YIr2B2C [No. 139] / DFT (PBEsol) / phonon-limited resistivity at 300 K: 13.8 μΩ cm